Calculated properties

[an optimally tuned hybrid (PBE-based, with a spin-orbit correction)] CaBeAsF (space group P4/nmm): calculated excess of the least direct gap over the band gap, by the optimally tuned hybrid = 0.00 eV
[an optimally tuned hybrid (PBE-based, with a spin-orbit correction)] CsMgI3 (space group P63/mmc): calculated excess of the least direct gap over the band gap, by the optimally tuned hybrid = 0.03 eV